Relaxed structures from a DFT study of Te on As's site in AlAs (F-43m)

They can include metastable forms and reference structures, such as a clean host or a free molecule. Learned potentials proposed many of the starting structures, and made any amorphous part.

A periodic cell (Al128As127Te, charge +1), relaxed in HSE06:
256
Lattice="-11.3653 11.3653 11.3653 11.3653 -11.3653 11.3653 11.3653 11.3653 -11.3653" pbc="T T T"
As 9.918 9.918 -7.118
Al 8.502 8.502 -5.675
Al 14.205 8.5 -5.685
Al 8.499 14.205 -5.686
Al 11.235 11.235 -5.552
As 7.103 4.262 -4.264
As 12.786 4.26 -4.261
As 18.468 4.26 -4.262
As 4.261 7.103 -4.263
As 9.943 7.099 -4.261
As 7.099 9.943 -4.26
As 4.259 12.786 -4.261
As 12.801 9.917 -4.235
As 9.917 12.801 -4.235
Al 11.365 2.839 -2.841
Al 8.521 5.678 -2.839
Al 14.205 5.678 -2.84
Al 5.678 8.521 -2.839
Al 11.358 8.501 -2.819
Al 2.839 11.365 -2.84
Al 8.501 11.358 -2.818
Al 5.678 14.205 -2.841
As 12.785 1.421 -1.421
As 4.264 4.264 -1.425
As 9.945 4.262 -1.421
As 15.626 4.261 -1.421
As 7.103 7.103 -1.42
As 12.789 7.093 -1.411
As 4.261 9.945 -1.42
As 9.943 9.943 -1.417
As 1.42 12.786 -1.42
As 7.093 12.789 -1.411
As 4.261 15.626 -1.421
Al 11.367 0 0
Al 17.043 0.001 -0.001
Al 2.839 2.839 -0.025
Al 8.529 2.84 -0.001
Al 14.204 2.841 0
Al 19.865 2.849 -0.023
Al 5.683 5.683 -0.001
Al 11.364 5.676 0.006
Al 17.042 5.686 -0.004
Al 2.84 8.529 -0.001
Al 8.521 8.521 0.005
Al 14.204 8.523 0.005
Al 0 11.367 0
Al 5.676 11.364 0.006
Al 11.361 11.361 0.009
Al 2.841 14.204 -0.001
Al 8.523 14.205 0.004
Al 0.001 17.043 -0.001
Al 5.686 17.042 -0.004
Al 2.849 19.865 -0.024
As 12.785 -1.418 1.424
As 4.29 1.434 1.392
As 9.946 1.421 1.42
As 15.624 1.42 1.42
As 21.282 1.407 1.392
As 1.434 4.29 1.392
As 7.107 4.264 1.418
As 12.786 4.259 1.423
As 18.463 4.264 1.419
As 4.264 7.107 1.418
As 9.945 7.103 1.421
As 1.421 9.947 1.42
As 7.103 9.946 1.421
As -1.418 12.785 1.424
As 4.259 12.787 1.423
As 1.42 15.624 1.419
As 1.407 21.282 1.392
Al 2.972 -0.131 2.71
Al -0.132 2.973 2.71
Al 11.367 -2.842 2.842
Al 17.043 -2.842 2.843
Al 8.533 -0.005 2.837
Al 14.204 0.001 2.843
Al 19.865 0.003 2.843
Al 5.706 2.838 2.843
Al 11.366 2.84 2.843
Al 17.037 2.846 2.837
Al 2.839 5.707 2.843
Al 8.528 5.684 2.843
Al 14.204 5.683 2.841
Al -0.005 8.534 2.837
Al 5.683 8.529 2.842
Al 11.364 8.523 2.843
Al -2.843 11.367 2.842
Al 2.84 11.367 2.843
Al 8.523 11.365 2.843
Al 0.001 14.205 2.843
Al 5.683 14.204 2.841
Al -2.842 17.044 2.843
Al 2.847 17.038 2.836
Al 0.003 19.866 2.843
As 4.29 4.29 4.247
As 12.785 -4.262 4.263
As 4.29 -1.449 4.275
As 9.947 -1.422 4.263
As 15.624 -1.422 4.262
Te 1.422 1.421 4.261
As 7.116 1.42 4.262
As 12.785 1.421 4.263
As 18.455 1.421 4.262
As -1.45 4.291 4.275
As 9.946 4.262 4.262
As 15.624 4.263 4.262
As 1.42 7.117 4.262
As 7.113 7.113 4.258
As 12.785 7.103 4.262
As -1.423 9.947 4.262
As 4.263 9.947 4.262
As 9.946 9.947 4.261
As -4.263 12.786 4.262
As 1.42 12.786 4.262
As 7.103 12.786 4.262
As -1.421 15.625 4.262
As 4.263 15.624 4.262
As 1.422 18.455 4.261
Al 11.365 -5.682 5.681
Al 8.528 -2.843 5.682
Al 14.204 -2.842 5.683
Al 5.707 0.001 5.681
Al 11.366 0.001 5.682
Al 17.038 -0.005 5.687
Al 8.533 2.845 5.688
Al 14.205 2.84 5.682
Al 0.002 5.707 5.68
Al 5.705 5.706 5.691
Al 11.366 5.683 5.682
Al 17.042 5.684 5.681
Al -2.843 8.529 5.682
Al 2.845 8.534 5.687
Al 8.53 8.53 5.684
Al -5.683 11.365 5.68
Al 0.001 11.367 5.681
Al 5.683 11.367 5.683
Al -2.842 14.205 5.682
Al 2.84 14.205 5.681
Al -0.004 17.039 5.686
Al 5.684 17.042 5.682
Al 2.973 2.973 5.813
As 12.786 -7.103 7.101
As 4.264 -4.266 7.106
As 9.946 -4.262 7.103
As 7.107 -1.423 7.107
As 12.786 -1.418 7.101
As 4.29 1.407 7.131
As 9.947 1.42 7.105
As -4.266 4.265 7.105
As 1.407 4.291 7.13
As 7.107 4.264 7.106
As 12.784 4.259 7.101
As -1.423 7.107 7.105
As 4.263 7.108 7.105
As 9.945 7.103 7.102
As 15.625 7.103 7.102
As -4.263 9.946 7.103
As 1.42 9.947 7.104
As 7.102 9.945 7.102
As -7.103 12.786 7.101
As -1.418 12.787 7.101
As 4.259 12.785 7.101
As 9.943 12.785 7.101
Al 8.52 -5.679 8.519
Al 14.205 -5.681 8.519
Al 5.682 -2.842 8.525
Al 11.363 -2.835 8.518
Al 2.838 0.003 8.548
Al 8.528 0.001 8.526
Al 0.003 2.84 8.547
Al 5.705 2.849 8.548
Al 11.367 2.841 8.525
Al -2.842 5.683 8.524
Al 2.849 5.706 8.547
Al 8.528 5.686 8.527
Al 14.207 5.676 8.517
Al -5.68 8.52 8.519
Al 0.001 8.529 8.525
Al 5.685 8.529 8.528
Al 11.366 8.522 8.519
Al -2.835 11.364 8.517
Al 2.841 11.367 8.525
Al 8.522 11.366 8.519
Al -5.681 14.206 8.519
Al 5.676 14.208 8.518
As 9.942 -7.101 9.94
As 7.102 -4.261 9.944
As 12.789 -4.252 9.935
As 4.263 -1.423 9.948
As 9.945 -1.42 9.945
As -1.423 4.265 9.948
As 4.263 4.265 9.95
As 9.945 4.261 9.945
As -4.261 7.102 9.944
As 7.104 7.104 9.946
As 12.782 7.093 9.934
As -7.101 9.942 9.94
As -1.42 9.946 9.944
As 4.26 9.945 9.945
As 9.942 9.942 9.94
As -4.252 12.789 9.934
As 7.093 12.782 9.935
As 1.42 1.421 9.958
As 7.113 1.418 9.955
As 1.417 7.114 9.955
Al 11.357 -5.659 11.342
Al -5.659 11.357 11.341
Al 8.52 -2.836 11.362
Al 5.683 0.002 11.37
Al 2.845 2.846 11.375
Al 8.53 2.843 11.372
Al 0.001 5.684 11.37
Al 5.686 5.686 11.371
Al -2.836 8.52 11.362
Al 2.842 8.53 11.372
Al 8.523 8.524 11.365
As 4.26 -4.262 12.787
As 9.942 -4.257 12.784
As 1.42 -1.422 12.788
As 7.102 -1.42 12.787
As -1.422 1.421 12.788
As 4.262 1.421 12.789
As -4.261 4.261 12.787
As 1.42 4.263 12.789
As 7.103 4.261 12.787
As -7.1 7.098 12.783
As -1.42 7.103 12.787
As 4.261 7.104 12.787
As 9.943 7.099 12.784
As -4.257 9.942 12.783
As 7.099 9.943 12.784
Al 8.499 -5.659 14.199
Al 5.675 -2.835 14.205
Al 2.839 0.001 14.208
Al 0.001 2.84 14.208
Al 5.683 2.842 14.209
Al -2.835 5.676 14.205
Al 2.841 5.684 14.209
Al -5.659 8.5 14.199
As 7.092 -4.251 15.631
As 4.258 -1.418 15.628
As 1.42 1.421 15.627
As -1.418 4.259 15.628
As 4.259 4.26 15.627
As -4.252 7.092 15.631
As 7.094 7.094 15.624
Al 2.84 -2.842 17.045
Al 0 0.001 17.046
Al -2.842 2.841 17.046
Al 2.84 2.84 17.046
Al 5.676 5.677 17.049
As 1.42 -1.422 18.466
Al 2.845 -0.005 19.879
Al -0.005 2.845 19.879
As 1.42 1.42 21.296
Al 0.002 0.002 22.706

A periodic cell (Al128As127Te, charge +1), relaxed in DD-r2SCAN (12.1% exact exchange):
256
Lattice="-11.3351 11.3351 11.3351 11.3351 -11.3351 11.3351 11.3351 11.3351 -11.3351" pbc="T T T"
As 9.89 9.89 -7.097
Al 8.477 8.477 -5.659
Al 14.166 8.478 -5.67
Al 8.477 14.167 -5.67
Al 11.202 11.203 -5.535
As 7.084 4.25 -4.252
As 12.752 4.248 -4.25
As 9.915 7.08 -4.248
As 7.079 9.916 -4.248
As 12.765 9.89 -4.222
As 4.248 12.752 -4.25
As 9.89 12.765 -4.222
Al 11.335 2.832 -2.833
Al 8.497 5.662 -2.83
Al 14.167 5.663 -2.833
Al 5.662 8.498 -2.83
Al 11.327 8.477 -2.81
Al 2.831 11.335 -2.833
Al 8.477 11.327 -2.81
Al 5.662 14.167 -2.833
As 12.752 1.417 -1.417
As 9.919 4.25 -1.416
As 15.584 4.249 -1.417
As 4.252 4.253 -1.421
As 7.083 7.083 -1.416
As 12.755 7.074 -1.406
As 4.249 9.919 -1.416
As 9.915 9.916 -1.412
As 1.416 12.752 -1.417
As 7.074 12.755 -1.406
As 4.249 15.585 -1.417
Al 11.337 0 -0.001
Al 16.997 0.001 -0.001
Al 2.831 2.832 -0.024
Al 8.506 2.832 -0.001
Al 14.166 2.834 -0.001
Al 19.812 2.842 -0.024
Al 5.667 5.668 0
Al 11.333 5.661 0.007
Al 2.832 8.506 -0.001
Al 8.497 8.498 0.006
Al 14.167 8.5 0.005
Al 0 11.337 -0.001
Al 5.66 11.334 0.007
Al 11.33 11.331 0.01
Al 2.833 14.167 -0.001
Al 8.5 14.167 0.005
Al 0.001 16.998 -0.001
Al 2.841 19.812 -0.024
As 12.751 -1.414 1.42
As 4.278 1.43 1.389
As 9.92 1.417 1.416
As 15.583 1.417 1.416
As 21.225 1.404 1.389
As 12.752 4.248 1.42
As 1.43 4.279 1.389
As 7.088 4.253 1.415
As 18.414 4.253 1.414
As 4.252 7.088 1.415
As 9.919 7.084 1.418
As 1.417 9.92 1.416
As 7.084 9.919 1.418
As -1.414 12.751 1.42
As 4.247 12.753 1.42
As 1.416 15.583 1.416
As 4.253 18.415 1.414
As 1.403 21.225 1.389
Al 2.966 -0.132 2.702
Al -0.133 2.966 2.701
Al 11.337 -2.834 2.834
Al 16.997 -2.835 2.835
Al 8.51 -0.004 2.829
Al 14.167 0.001 2.835
Al 19.812 0.002 2.836
Al 5.691 2.832 2.836
Al 11.336 2.833 2.835
Al 16.993 2.838 2.829
Al 2.831 5.691 2.836
Al 8.506 5.669 2.835
Al 14.166 5.668 2.834
Al -0.005 8.511 2.829
Al 5.668 8.506 2.835
Al 11.335 8.501 2.836
Al -2.835 11.337 2.834
Al 2.832 11.337 2.835
Al 8.5 11.335 2.836
Al 0.001 14.167 2.835
Al 5.668 14.167 2.834
Al -2.835 16.998 2.835
Al 2.838 16.993 2.829
Al 0.002 19.813 2.836
As 4.278 4.279 4.238
As 7.094 7.095 4.247
As 9.921 9.921 4.25
As 12.752 -4.251 4.251
As 4.278 -1.445 4.264
As 9.92 -1.418 4.251
As 15.583 -1.418 4.25
Te 1.416 1.417 4.251
As 7.097 1.417 4.251
As 12.752 1.417 4.251
As 18.406 1.417 4.251
As -1.445 4.279 4.264
As 9.92 4.252 4.25
As 15.583 4.251 4.251
As 1.416 7.097 4.251
As 12.752 7.084 4.251
As -1.418 9.92 4.251
As 4.251 9.921 4.25
As -4.251 12.752 4.251
As 1.416 12.752 4.251
As 7.084 12.752 4.251
As -1.418 15.583 4.25
As 4.251 15.583 4.251
As 1.416 18.407 4.251
Al 11.335 -5.667 5.666
Al 8.506 -2.835 5.666
Al 14.166 -2.834 5.667
Al 5.691 0.002 5.665
Al 11.336 0.001 5.666
Al 16.993 -0.004 5.672
Al 8.51 2.838 5.672
Al 14.167 2.833 5.666
Al 0.002 5.691 5.665
Al 5.691 5.692 5.676
Al 11.337 5.668 5.668
Al 16.997 5.669 5.666
Al -2.835 8.506 5.666
Al 2.838 8.511 5.672
Al 8.508 8.508 5.669
Al -5.667 11.335 5.666
Al 0.001 11.337 5.666
Al 5.668 11.337 5.668
Al -2.835 14.167 5.667
Al 2.832 14.167 5.666
Al -0.005 16.993 5.672
Al 5.668 16.998 5.666
Al 2.966 2.966 5.8
As 7.084 -7.086 7.084
As 12.752 -7.084 7.082
As 4.252 -4.254 7.087
As 9.919 -4.25 7.084
As 15.584 -4.251 7.083
As 7.088 -1.419 7.087
As 12.752 -1.414 7.082
As 4.278 1.404 7.113
As 9.92 1.417 7.085
As 12.751 4.248 7.082
As -4.255 4.253 7.087
As 1.403 4.279 7.113
As 7.089 4.253 7.087
As -1.419 7.088 7.087
As 4.253 7.089 7.087
As 9.919 7.085 7.083
As -4.251 9.919 7.084
As 1.416 9.92 7.085
As 7.084 9.919 7.083
As -7.084 12.752 7.082
As -1.414 12.753 7.082
As 4.247 12.751 7.082
Al 8.497 -5.664 8.496
Al 14.167 -5.666 8.497
Al 5.667 -2.834 8.501
Al 11.333 -2.827 8.495
Al 2.831 0.002 8.525
Al 8.506 0.001 8.502
Al 0.002 2.832 8.525
Al 5.691 2.842 8.525
Al 11.337 2.834 8.502
Al -2.834 5.668 8.501
Al 2.841 5.692 8.525
Al 8.506 5.671 8.505
Al 14.17 5.661 8.495
Al -5.664 8.498 8.496
Al 0.001 8.506 8.502
Al 5.671 8.507 8.505
Al 11.336 8.5 8.497
Al -2.828 11.334 8.495
Al 2.833 11.337 8.502
Al 8.5 11.337 8.497
Al -5.667 14.167 8.497
Al 5.66 14.17 8.495
As 9.915 -7.082 9.913
As 7.083 -4.25 9.917
As 12.755 -4.24 9.908
As 4.252 -1.419 9.922
As 9.919 -1.416 9.918
As 1.416 1.417 9.931
As 7.094 1.414 9.929
As 9.919 4.249 9.919
As -1.419 4.253 9.922
As 4.253 4.253 9.923
As -4.25 7.083 9.917
As 1.413 7.095 9.929
As 7.085 7.086 9.919
As 12.748 7.074 9.908
As -7.082 9.916 9.913
As -1.416 9.919 9.918
As 4.249 9.919 9.919
As 9.916 9.916 9.915
As 7.074 12.749 9.908
As -4.241 12.755 9.908
Al 5.662 -5.664 11.331
Al 11.327 -5.643 11.311
Al 8.497 -2.828 11.331
Al 5.668 0.001 11.34
Al 2.838 2.838 11.345
Al 8.508 2.835 11.342
Al -5.664 5.662 11.331
Al 0.001 5.669 11.34
Al 5.671 5.671 11.341
Al -2.829 8.498 11.331
Al 2.835 8.508 11.342
Al 8.501 8.501 11.335
Al -5.644 11.327 11.311
As 9.915 -4.246 12.75
As 9.916 7.081 12.75
As -4.246 9.916 12.75
As 7.08 9.916 12.75
As 4.249 -4.25 12.753
As 1.417 -1.418 12.754
As 7.084 -1.416 12.753
As -1.418 1.417 12.754
As 4.251 1.417 12.754
As -4.251 4.25 12.753
As 7.084 4.249 12.753
As 1.416 4.252 12.754
As -1.416 7.084 12.753
As 4.249 7.085 12.753
Al 8.477 -5.643 14.161
Al 5.66 -2.827 14.168
Al 2.832 0.001 14.17
Al 0.001 2.833 14.17
Al 5.668 2.834 14.171
Al -2.828 5.661 14.168
Al 2.833 5.668 14.171
Al -5.644 8.477 14.161
As 7.074 -4.24 15.589
As 4.247 -1.414 15.587
As 1.416 1.417 15.586
As -1.415 4.248 15.587
As 4.247 4.248 15.585
As -4.241 7.074 15.589
As 7.074 7.074 15.582
Al 2.833 -2.834 17.001
Al 0.001 0.001 17.001
Al -2.835 2.834 17.001
Al 2.832 2.832 17.001
Al 5.66 5.661 17.004
As 4.249 -4.251 18.419
As 1.416 -1.418 18.417
As -1.418 1.417 18.417
Al 2.838 -0.004 19.827
Al -0.005 2.838 19.827
As 1.416 1.417 21.241
Al 0.002 0.002 22.646

A periodic cell (Al128As127Te, charge +1), relaxed in r2SCAN:
256
Lattice="-11.3575 11.3575 11.3575 11.3575 -11.3575 11.3575 11.3575 11.3575 -11.3575" pbc="T T T"
As 9.909 9.909 -7.112
Al 8.493 8.494 -5.67
Al 14.194 8.494 -5.681
Al 8.494 14.195 -5.681
Al 11.224 11.224 -5.546
As 7.098 4.258 -4.26
As 12.777 4.257 -4.258
As 9.935 7.093 -4.256
As 7.093 9.935 -4.256
As 4.256 12.777 -4.258
As 12.79 9.909 -4.23
As 9.909 12.79 -4.23
Al 11.357 2.837 -2.839
Al 8.514 5.673 -2.836
Al 14.195 5.674 -2.838
Al 5.673 8.514 -2.836
Al 11.349 8.494 -2.815
Al 8.493 11.349 -2.815
Al 2.837 11.358 -2.839
Al 5.674 14.195 -2.838
As 12.777 1.42 -1.42
As 4.261 4.261 -1.423
As 9.939 4.258 -1.419
As 15.615 4.258 -1.42
As 7.097 7.097 -1.418
As 12.78 7.088 -1.409
As 4.258 9.939 -1.419
As 9.935 9.935 -1.415
As 1.419 12.777 -1.42
As 7.088 12.78 -1.409
As 4.257 15.616 -1.42
Al 11.359 0 -0.001
Al 17.031 0.002 -0.001
Al 2.837 2.837 -0.024
Al 8.522 2.838 -0.001
Al 14.194 2.839 -0.001
Al 19.851 2.848 -0.024
Al 5.678 5.679 0
Al 11.356 5.672 0.007
Al 2.837 8.523 -0.001
Al 8.514 8.514 0.006
Al 14.195 8.517 0.005
Al 0 11.36 -0.001
Al 5.672 11.356 0.007
Al 11.353 11.353 0.01
Al 2.839 14.195 -0.001
Al 8.517 14.195 0.005
Al 0.001 17.031 -0.001
Al 2.847 19.851 -0.024
As 12.776 -1.417 1.423
As 4.287 1.433 1.391
As 9.94 1.42 1.419
As 15.614 1.42 1.419
As 21.266 1.407 1.391
As 1.432 4.288 1.391
As 7.102 4.261 1.418
As 12.778 4.256 1.423
As 18.451 4.262 1.417
As 4.261 7.102 1.418
As 9.939 7.098 1.421
As 1.419 9.94 1.419
As 7.098 9.939 1.421
As -1.417 12.776 1.423
As 4.256 12.778 1.423
As 1.419 15.614 1.419
As 4.261 18.451 1.417
As 1.406 21.267 1.391
Al 2.972 -0.133 2.706
Al -0.134 2.972 2.706
Al 11.359 -2.84 2.839
Al 17.031 -2.84 2.841
Al 8.527 -0.004 2.835
Al 14.195 0.001 2.841
Al 19.851 0.002 2.842
Al 5.702 2.837 2.842
Al 11.359 2.838 2.841
Al 17.026 2.844 2.835
Al 2.837 5.703 2.842
Al 8.522 5.68 2.841
Al 14.194 5.679 2.839
Al -0.005 8.528 2.835
Al 5.679 8.523 2.841
Al 11.357 8.517 2.841
Al -2.84 11.36 2.839
Al 2.838 11.359 2.841
Al 8.517 11.358 2.841
Al 0.001 14.195 2.841
Al 5.679 14.195 2.839
Al -2.841 17.032 2.841
Al 2.843 17.027 2.835
Al 0.002 19.852 2.842
As 4.287 4.288 4.246
As 12.777 -4.259 4.259
As 4.287 -1.448 4.272
As 9.94 -1.421 4.259
As 15.614 -1.421 4.259
Te 1.419 1.42 4.259
As 7.111 1.42 4.259
As 12.777 1.42 4.259
As 18.443 1.42 4.259
As -1.449 4.288 4.272
As 9.94 4.26 4.259
As 15.614 4.26 4.259
As 1.419 7.111 4.259
As 7.108 7.109 4.256
As 12.777 7.098 4.259
As -1.421 9.94 4.259
As 4.259 9.94 4.259
As 9.94 9.941 4.258
As -4.259 12.777 4.259
As 1.419 12.777 4.259
As 7.098 12.777 4.259
As -1.421 15.614 4.259
As 4.259 15.614 4.259
As 1.419 18.443 4.259
Al 11.357 -5.678 5.677
Al 8.522 -2.84 5.677
Al 14.194 -2.84 5.679
Al 5.702 0.002 5.677
Al 11.359 0.001 5.678
Al 17.026 -0.004 5.683
Al 8.527 2.844 5.683
Al 14.195 2.838 5.678
Al 0.002 5.703 5.676
Al 5.703 5.703 5.687
Al 11.359 5.679 5.679
Al 17.031 5.68 5.677
Al -2.841 8.523 5.677
Al 2.843 8.528 5.683
Al 8.524 8.525 5.68
Al -5.679 11.358 5.677
Al 0.001 11.359 5.678
Al 5.679 11.36 5.679
Al -2.84 14.195 5.679
Al 2.838 14.195 5.678
Al -0.005 17.027 5.683
Al 5.679 17.032 5.677
Al 2.972 2.972 5.812
As 7.098 -7.1 7.098
As 12.777 -7.098 7.096
As 4.261 -4.263 7.101
As 9.939 -4.259 7.098
As 15.615 -4.259 7.097
As 7.102 -1.422 7.101
As 12.778 -1.417 7.096
As 4.287 1.407 7.127
As 9.94 1.42 7.099
As -4.263 4.261 7.101
As 1.406 4.288 7.127
As 7.103 4.262 7.101
As 12.776 4.256 7.096
As -1.422 7.102 7.101
As 4.261 7.103 7.101
As 9.938 7.099 7.097
As -4.259 9.939 7.098
As 1.419 9.94 7.099
As 7.098 9.939 7.097
As -7.098 12.777 7.096
As -1.417 12.778 7.096
As 4.256 12.776 7.096
Al 8.514 -5.675 8.513
Al 14.195 -5.678 8.513
Al 5.678 -2.839 8.518
Al 11.356 -2.833 8.511
Al 2.837 0.002 8.542
Al 8.522 0.002 8.519
Al 0.002 2.837 8.542
Al 5.703 2.848 8.542
Al 11.359 2.839 8.519
Al -2.84 5.679 8.518
Al 2.847 5.703 8.542
Al 8.523 5.683 8.522
Al 14.198 5.672 8.511
Al -5.675 8.514 8.513
Al 0.001 8.523 8.519
Al 5.682 8.524 8.522
Al 11.359 8.517 8.513
Al -2.833 11.356 8.511
Al 2.839 11.36 8.519
Al 8.517 11.359 8.513
Al -5.678 14.195 8.513
Al 5.672 14.198 8.511
As 9.935 -7.096 9.933
As 7.097 -4.258 9.937
As 12.78 -4.249 9.927
As 4.261 -1.422 9.942
As 9.939 -1.419 9.937
As 7.108 1.416 9.948
As -1.422 4.261 9.942
As 4.261 4.262 9.943
As 9.938 4.258 9.938
As -4.258 7.097 9.937
As 1.416 7.109 9.948
As 7.099 7.1 9.939
As 12.773 7.088 9.927
As -7.096 9.935 9.933
As -1.419 9.939 9.937
As 4.257 9.939 9.938
As 9.935 9.936 9.934
As -4.249 12.78 9.927
As 7.088 12.774 9.927
As 1.419 1.42 9.951
Al 11.349 -5.655 11.333
Al -5.655 11.349 11.333
Al 5.673 -5.675 11.354
Al 8.514 -2.834 11.354
Al 5.679 0.002 11.362
Al 2.843 2.844 11.367
Al 8.524 2.841 11.364
Al -5.675 5.673 11.354
Al 0.001 5.68 11.362
Al 5.682 5.683 11.363
Al -2.834 8.514 11.354
Al 2.84 8.525 11.364
Al 8.518 8.518 11.358
As 4.258 -4.259 12.778
As 9.935 -4.254 12.775
As 1.419 -1.421 12.78
As 7.098 -1.419 12.778
As -1.421 1.42 12.78
As 4.259 1.42 12.78
As -4.259 4.258 12.778
As 1.419 4.26 12.78
As 7.098 4.258 12.778
As -1.419 7.098 12.778
As 4.257 7.099 12.778
As 9.935 7.095 12.775
As -4.254 9.935 12.775
As 7.094 9.936 12.775
Al 8.493 -5.655 14.189
Al 5.672 -2.833 14.196
Al 2.838 0.001 14.198
Al 0.001 2.838 14.198
Al 5.679 2.839 14.199
Al -2.833 5.672 14.196
Al 2.839 5.679 14.199
Al -5.655 8.494 14.189
As 7.088 -4.249 15.62
As 4.256 -1.417 15.617
As 1.419 1.42 15.617
As -1.417 4.256 15.617
As 4.256 4.256 15.616
As -4.249 7.088 15.62
As 7.088 7.088 15.613
Al 2.839 -2.84 17.034
Al 0.001 0.001 17.035
Al -2.84 2.839 17.034
Al 2.838 2.838 17.035
Al 5.672 5.672 17.038
As 4.257 -4.259 18.455
As 1.419 -1.421 18.454
As -1.421 1.42 18.454
Al 2.843 -0.004 19.866
Al -0.005 2.844 19.866
As 1.419 1.42 21.282
Al 0.002 0.002 22.691
